DFT results

crystal & symmetry & theory & remark & result \\
\hline
hexagonal Ir$_{3}$SrZn$_{2}$ & P6/mmm & SevenNet-0 (machine-learned potential) & - & Hill-averaged shear modulus G$_{H}$ 35.67 GPa; VRH-averaged elastic modulus E 98.85 GPa; c$_{11}$ 180.9 GPa; c$_{12}$ 112.3 GPa; c$_{13}$ 113.4 GPa; c$_{33}$ 281.0 GPa \\
rhombohedral CsSbTe$_{2}$ & R3m & PET-OMat-S (machine-learned potential) & - & Hill-averaged shear modulus G$_{H}$ 11.17 GPa; VRH-averaged elastic modulus E 28.73 GPa; c$_{11}$ 33.10 GPa; c$_{12}$ 12.76 GPa; c$_{13}$ 17.57 GPa; c$_{33}$ 42.46 GPa \\
rhombohedral KSScSe & R3m & DFT (LDA) & - & Hill-averaged shear modulus G$_{H}$ 34.30 GPa; VRH-averaged elastic modulus E 85.11 GPa; c$_{11}$ 105.8 GPa; c$_{12}$ 29.72 GPa; c$_{13}$ 31.61 GPa \\
orthorhombic AlMnPt$_{2}$ & Cmmm & PET-OMat-S (machine-learned potential) & not the ground state & Hill-averaged shear modulus G$_{H}$ 70.46 GPa; VRH-averaged elastic modulus E 182.7 GPa; Hill-averaged Poisson ratio 0.296; longitudinal sound velocity v$_{l}$ (polycrystalline) 4.282 km s⁻¹; speed of sound (shear waves, polycrystal) 2.303 km s⁻¹; Debye temperature from elastic wave velocities 312.1 K \\
monoclinic CoFe$_{3}$N$_{4}$ & Pc & MACE-MPA-0 (machine-learned potential) & - & Hill-averaged shear modulus G$_{H}$ 36.45 GPa; VRH-averaged elastic modulus E 95.52 GPa; Hill-averaged Poisson ratio 0.310; longitudinal sound velocity v$_{l}$ (polycrystalline) 4.596 km s⁻¹; speed of sound (shear waves, polycrystal) 2.410 km s⁻¹; Debye temperature from elastic wave velocities 381.0 K \\
TiRhCoGa & F-43m & SevenNet-0 (machine-learned potential) & not the ground state & Hill-averaged shear modulus G$_{H}$ 17.96 GPa; VRH-averaged elastic modulus E 52.09 GPa; c$_{11}$ 175.7 GPa; c$_{12}$ 174.1 GPa; c$_{44}$ 56.11 GPa; Hill-averaged Poisson ratio 0.450 \\
trigonal Ag$_{4}$CoCu$_{5}$ & P3m1 & EAM (force field) & - & Hill-averaged shear modulus G$_{H}$ 31.54 GPa; VRH-averaged elastic modulus E 86.76 GPa; c$_{11}$ 158.0 GPa; c$_{12}$ 104.1 GPa; c$_{13}$ 81.42 GPa; c$_{33}$ 196.3 GPa \\
trigonal Al$_{3}$Ca$_{3}$O$_{14}$Si$_{2}$Ta & P321 & MACE-MPA-0 (machine-learned potential) & - & Hill-averaged shear modulus G$_{H}$ 43.17 GPa; VRH-averaged elastic modulus E 113.3 GPa; c$_{11}$ 142.7 GPa; c$_{12}$ 66.78 GPa; c$_{13}$ 71.20 GPa; c$_{33}$ 219.3 GPa \\